First-principles data

At the rev-vdW-DF2 level, the band of the Si-O stretch of OH bonded to Hf and Si (mixed with the motion of the slab's own bonds; one mode per cell) at the reacting site after the step O-H* + Hf(NEtMe)4 → O-Hf(NEtMe)3* + HNEtMe on α-cristobalite SiO2(101) with a single-silanol density of 4.9 nm⁻² (1.6 nm² supercell) (remark: not checked against measurements; the product may have lower forms) shows an infrared intensity per cell for polarization perpendicular to the surface of 37 km/mol.

According to GGA-PBEsol, the band of the torsion of CH3 bonded to N (one mode per cell) at the reacting site after the step Hf(NEtMe)4 → Hf(NEtMe)3* + NEtMe* on bare Si(100), with buckled dimers (p(2×2)) (1.2 nm² cell) (remark: not checked against measurements; the product may have lower forms) has an infrared intensity per cell for polarization perpendicular to the surface of 0.1 km/mol.